| Crystal | Symmetry | System | Method | Computed band-gap energy [eV] |
|---|---|---|---|---|
| yttrium | - | (0001)-oriented slab, approximately 11 Å thick | GGA-PBEsol | 0.00 |
| ZrTiCoSi2 | I-4m2 | (100) surface, 5.7 Å film | GGA-PBE | 0.00 |